DFT results

ωB97X-D3(BJ) gives the product complex of the gas-phase ligand exchange PtH2(CH3)Cp + AlH3 → PtH3Cp + AlH2(CH3) (singlet state) an entropy minus the summed entropies of the isolated reactants, all at 1 bar and 298 K of -136.4 J/(mol K), a r(Pt–Al) for the extra bond linking the two reactants of 2.77 Å, a Mayer bond order of the additional Pt–Al bond between the two reactants of 0.33 and a sum of Hirshfeld atomic charges Σq over the fragment from reactant 1 of 0.16 e.